First-principles data

PBEsol on HSE06 geometries gives Tc_Al in α-aluminium oxide (R-3c) (charge +1, spin 3/2, about C3 symmetry, nucleus: Al with 6 O at 1.82 to 2.01 Å, 2.86 Å from the atom with the most spin, mean of 3 alike) a ²⁷Al CQ of -2.48 MHz and a spin-up minus spin-down electron count in the atom's Voronoi cell of 0.005 electrons.
PBEsol on HSE06 geometries gives the Ca_Al–Ge_Al complex in 2H-aluminium nitride (charge +1, spin 1/2, about C1 symmetry, nucleus: Al with 4 N at 1.86 to 1.90 Å, 1.9 Å from the atom with the most spin, the higher in isotropic coupling's size of 2 such) a ²⁷Al CQ of 5.06 MHz and a spin-up minus spin-down electron count in the atom's Voronoi cell of -0.002 electrons.